First-principles data

Calculations on a sheet of tetragonal BiOI (P4/nmm) (2 layers) with rev-vdW-DF2 yield a conduction-band effective mass of 0.18 mₑ.
Calculations on Cd2HF3 (Pn-3m) with PBE+D3 yield a conduction-band effective mass of 0.86 mₑ.